Computed values

Formula, Space group, Theory, Remark, Result
BiSbSeTe2, P21/m, r2SCAN+rVV10, doubtful: it includes the strain energy of another functional's geometry, ΔHf -0.23 eV/atom
monoclinic ordered Al0.5In0.5B2N3, Cm, PET-MAD-S 1.6 (machine-learned potential), -, transverse acoustic velocity vT in polycrystalline form 4.638 km s⁻¹; Debye temperature from elastic constants 720.0 K